First-principles data

r²SCAN ΔSCF on r²SCAN+rVV10 geometries run on hydroxyl-covered monoclinic ZrO₂(1̄11) with a bridging OH density of 4.5 × 10¹⁴ cm⁻², C atom (bonded to 3 H and N; one of 2 alike) of intact adsorbed SiMe3(NMe2), adsorption density 0.75 nm⁻² (remark: not checked against measurements; a bond of the surface opens) finished: XPS chemical shift of C 1s with respect to C bonded to 3 H and one N in gaseous (dimethylamino)trimethylsilane = -1.11 eV, initial-state contribution to the C 1s core-level shift relative to C bonded to 3 H and N in gas-phase SiMe3(NMe2) = 0.22 eV, final-state contribution to the C 1s core-level shift relative to C bonded to 3 H and N in gas-phase SiMe3(NMe2) = -1.33 eV
ωB97X-D3(BJ) run on the gas-phase protolysis Ir(EtCp)(cod) + HI → Ir(cod)I + EtCpH, EtCpH: 1-ethylcyclopentadiene, cod: 1,5-cyclooctadiene finished: distance between the newly bonded Ir and I atoms in the first product = 2.57 angstrom, Mayer bond order of the new Ir-I bond in the first product = 0.88, first product's Hirshfeld charge on iridium = 0.19 e, r_H–C (new bond in product 2) = 1.11 angstrom, Mayer bond order of the new H-C bond in the second product = 0.92
LAK on r²SCAN geometries run on a-In-Ga-O (cation ratio In:Ga = 1:1), O atom (bonded to 3 Ga; 3.81 Å from the defect) at interstitial H (charge +1; as a hydroxyl; nearest metals In at 2.7 Å, Ga at 2.7 Å, In at 2.7 Å, Ga at 2.8 Å and In at 2.9 Å) (remark: such values missed their lab check; a learned potential made the glass; includes a lasting rearrangement of the glass) finished: nuclear quadrupole coupling constant C_Q of ¹⁷O = 5.96 MHz
PBEsol ΔSCF on r²SCAN+rVV10 geometries run on uncovered (0001) face of ruthenium, surface Ru atom (bonded to 9 Ru, and to C and Hf of the adsorbate; 0.1 Å above the adsorbate-free surface's top heavy atom) beside reacted HfCp2Me2 (split into C11H13Hf (on Ru) and CH3 (on Ru)), adsorption density 0.99 nm⁻² (remark: its lab check passed, but had no case like this; other products may be lower) finished: Ru 3d5/2 core-level binding energy relative to EF (calibrated against one experimental peak) = 279.77 eV, ΔBE(Ru 3d5/2) vs. the substrate peak = -0.22 eV
DFT-r2SCAN run on a-In-Zn-O (cation ratio In:Zn = 1:1), O atom (bonded to 1 In and 2 Zn; 3.56 Å from the defect) at interstitial H (charge -1; as a hydroxyl; nearest metals Zn at 2.4 Å, Zn at 2.4 Å, Zn at 2.5 Å, In at 2.7 Å and In at 3.0 Å) (remark: not checked against measurements; a learned potential made the glass; it may ionize in a larger cell; metals trap two of the electrons, and in HSE06 such forms are almost never as stable as charge +1; without the cell's charged background, about 0.2 eV higher per unit of positive charge; with the core hole its sign may differ) finished: initial-state O 1s core-level binding energy shift relative to the O average in the defect-free film = -0.48 eV, initial-state O 1s core-level binding energy shift relative to the same atom in the defect-free structure = -0.33 eV
transition-state theory on rev-vdW-DF2//r²SCAN+rVV10 run on OH-terminated amorphous Al₂O₃ (7.2 OH nm⁻²), reaction [C5H7O2]* + MoO2Cl2 → Cl* + [C5H7O2]MoO2Cl* at a full inhibitor layer of acetylacetone (enol) (bound by Hacac + OH* → C5H7O2* + H2O; 3.6 per nm²), less one molecule per cell,, 1.11 nm² supercell, gas pressure 10 Pa (remark: not checked against measurements; a surface atom is drawn up, over an unknown barrier; from a constrained structure, not a true saddle; one patch of a glass that a learned potential made; the product can fall back, so it assumes a further step that takes 1 s; the slab has a lower form; the top may be a constrained point on the way into the layer; with estimated vibrations) finished: log10(r_net / s⁻¹) per site at 250 °C, competing reactions neglected = -13.5, log10(r_net / s⁻¹) per site at 400 °C, competing reactions neglected = -13.5, log10(r_net / s⁻¹) per site at 550 °C, competing reactions neglected = -13.4
PBE0-D3(BJ)//ωB97X-D3(BJ) run on the gas-phase ion-pair formation e⁻ + Mg(OH)(OMe) → Mg(OMe)⁺ + OH⁻ + e⁻ (remark: not checked against measurements) finished: thermochemical threshold Eth(0 K) = 10.30 eV
ωB97X-D3(BJ) run on gaseous AsCl2, name: arsenic dichloride finished: Hirshfeld charge on As = 0.25 e, Hirshfeld partial charge on each chlorine atom = -0.13 e, Hirshfeld ρs(As) = 0.80, per-atom Cl Hirshfeld spin population = 0.10
RPBE + defect scattering theory run on AlMo₃ (Pm3̄n, No. 223), Clᵢ center (remark: not checked against measurements) finished: residual resistivity per atomic percent in the dilute limit = 45.1 μΩ cm per at.%
LDA on PBEsol geometries run on TaC (tantalum(IV) carbide) (Fm3̄m, No. 225), randomly placed Si atoms on Ta sites, 12.0 defects per 100 lattice sites, i.e. 24% of the Ta sublattice finished: DOS at EF = 0.28 states/(eV atom)
DFT-r2SCAN run on HfZrO4 (P21), Ge on Zr's site, an ordered alloy finished: Q_Bader(Ge), q = +2 = 2.53 e, Q_Bader(Ge), q = 0 = 2.48 e, Q_Bader(Ge), q = -2 = 1.41 e
LC-ωPBE-D3(BJ)/SMD//B3LYP-D4 run on aqueous cleavage of the B-N bond of B(OH)2-NHB(NH2)2 (a cluster model of boron nitride) by HF, 3 additional explicit water molecules, 1 M etchant, associative mechanism (remark: this method missed its lab check) finished: relative Gibbs energy of the pre-reactive complex (25 °C, separated reactants as zero) = 8.1 kJ/mol, G_rel of the 1st TS (forming B–F bond, 25 °C, zero at separated reactants) = 60.7 kJ/mol, ΔG(separated reactants → intermediate adduct) at 25 °C = -11.2 kJ/mol, relative free energy of TS2 at 25 °C (B-N cleavage, separated reactants taken as zero) = 18.9 kJ/mol, Gibbs free energy change from the separated reactants to the product complex at 25 °C = -16.6 kJ/mol
PBEsol on HSE06 geometries run on wurtzite GaN (P63mc), vacancy of Ga, charge 0, spin 3/2, about C3v symmetry, nucleus: Ga with 4 N at 1.94 to 1.95 Å, 4.41 Å from the atom with the most spin, mean of 6 alike finished: CQ(⁶⁹Ga) = 2.20 MHz, local spin population from Voronoi analysis = 0.001 electrons
B2GP-PLYP-D3(BJ)//ωB97X-D3(BJ) run on gas-phase dissociation SnMe3(acac) → SnMe3 + acac, acac: acetylacetonato (remark: not checked against measurements) finished: bond dissociation energy D_0 = 3.39 eV
DFT-r2SCAN run on Cu (copper) (Fm3̄m, No. 225), cleavage through a sheet of Mg on Cu sites in the (111) plane, Γ_Mg = 4.52 nm⁻² (1 per 4 primitive 2D cells), cell charge q = 0, cleaved between atomic planes spaced by 2.06 Å finished: unrelaxed separation energy at an opening displacement of 0.25 Å = 0.253 J m⁻², unrelaxed separation energy at an opening displacement of 0.45 Å = 0.635 J m⁻², unrelaxed separation energy at an opening displacement of 0.5 Å = 0.736 J m⁻², unrelaxed separation energy at an opening displacement of 0.65 Å = 1.038 J m⁻², unrelaxed separation energy at an opening displacement of 0.9 Å = 1.495 J m⁻², unrelaxed separation energy at an opening displacement of 1.4 Å = 2.152 J m⁻²
HSE06 on r²SCAN geometries run on amorphous InGaZnO₄, In atom (neighbours O at 2.01, 2.03, 2.12 and 2.12 Å; nearest metal In at 3.02 Å; 2.21 Å from the defect) at an O vacancy (charge +1; the missing O was bonded to 2 In and 1 Ga; nearest metals In at 2.1 Å, In at 2.2 Å, Ga at 3.0 Å, In at 3.2 Å and Ga at 3.5 Å) (remark: not checked against measurements; a learned potential made the glass; it may ionize in a larger cell; this method's Ga and In couplings were 30 to 70% too small in two measured radicals; the isotropic part lacks core polarization; this form is never the stable one in HSE06) finished: a_iso(¹¹⁵In) = 466 MHz, smallest-magnitude principal value of the ¹¹⁵In hyperfine tensor = 445 MHz, ¹¹⁵In hyperfine coupling tensor principal component (intermediate in magnitude) = 448 MHz, largest-magnitude principal value of the ¹¹⁵In hyperfine tensor = 506 MHz
transition-state theory on r²SCAN+rVV10 run on OH-terminated amorphous HfO₂ (6.7 OH nm⁻²), reaction Hf(NMe2)4 → HfC8H24N4(H)* (in which the surface's O-H bond parts, with what it took from the surface in brackets; Hf(NMe2)4 = tetrakis(dimethylamido)hafnium) at a full inhibitor layer of pyrrole (bound by pyrrole + OH* → C4H4N* + H2O; 3.3 per nm²), less one molecule per cell,, 1.19 nm² supercell, gas pressure 10 Pa (remark: not checked against measurements; a product has no bond to the surface, and might desorb; from a constrained structure, not a true saddle; one patch of a glass that a learned potential made; the product can fall back, so it assumes a further step that takes 1 s; with estimated vibrations) finished: log10(r_net / s⁻¹) per site at 150 °C, competing reactions neglected = -1.2, log10(r_net / s⁻¹) per site at 250 °C, competing reactions neglected = -5.0, log10(r_net / s⁻¹) per site at 350 °C, competing reactions neglected = -7.5
B2GP-PLYP-D3(BJ)//ωB97X-D3(BJ) run on the gas-phase dissociative electron attachment e⁻ + Hf(OMe)4 → Hf(OMe)3⁻ + OCH3 (remark: not checked against measurements) finished: thermochemical threshold Eth(0 K) = 4.79 eV
PBEsol on HSE06 geometries run on beta-Si3N4 (P63/m), Mn on Si's site, charge +1, spin 1, about Cs symmetry, nucleus: Si with 4 N at 1.72 to 1.75 Å, 2.95 Å from the atom with the most spin, mean of 2 alike finished: local spin population from Voronoi analysis = 0.010 electrons
rev-vdW-DF2 on r²SCAN+rVV10 geometries run on H-containing amorphous SiOCN (11 at.% H, simulated as Si₄₀O₄₀N₁₈C₁₀H₁₄), one Cl2 molecule, min.-energy site, 1 cell, d(center–nearest atom) = 3.25 Å in pristine glass, min. contact d(Cl···H) = 2.90 Å (remark: not checked against measurements; the glass is a bond-switching model; for the intact gas, which may also react with the glass) finished: solution energy (relative to the free gas, negative if bound) = -0.55 eV
DFT-r2SCAN run on amorphous In-Ga-Zn oxide (In:Ga:Zn = 3:1:2), Zn atom (bonded to 5 O at 1.93 to 2.26 Å), defect-free, quenched sample 6 (remark: such values missed their lab check; a learned potential made the glass) finished: C_Q(⁶⁷Zn) = 14.2 MHz, η (EFG) = 0.31
DFT-HSE06 run on rutile titanium(IV) oxide (P4₂/mnm, No. 136), Hᵢ-Hᵢ complex, charge 0, spin 1, about C1 symmetry, nucleus: Ti with 6 O at 1.99 to 2.04 Å, 5.46 Å from the atom with the most spin (remark: hardly checked against measurements for such a metal; much of the isotropic part may be the PAW potential's error; the orbital term is left out, and may be large) finished: isotropic hyperfine parameter a for ⁴⁷Ti = 14.7 MHz
r²SCAN with HSE06 band edges run on Al₃YN₄ (Cm, No. 8), Ti_{Al} center, ordered alloy, Wyckoff position 2a, neighbors: 4 N, mean distance 1.95 Å, optimal growth conditions for incorporation on this site, element-referenced chemical potentials Ti: -1.06 eV, Al: -0.42 eV (remark: the host itself is unstable; the chemical potentials are unsure; not checked against measurements) finished: formation energy E_f of the defect with charge +1 for a Fermi level at the top of the valence band = -2.10 eV, formation energy E_f of the defect with charge -1 for a Fermi level at the top of the valence band = 4.83 eV, defect formation energy at mid-gap = -0.25 eV
rev-vdW-DF2//r²SCAN+rVV10 run on OH-terminated amorphous SiO₂ (4.1 OH nm⁻²), reaction O-H* + Ge2H6 → O-GeH2(GeH3)* + H2, simulation cell cross-section 1.45 nm² (remark: r2SCAN+rVV10 missed its lab check on barriers; one patch of a glass that a learned potential made; the slab has a lower form) finished: reaction barrier from the adsorbed state = 1.64 eV, apparent activation energy relative to the separated reactants = 1.11 eV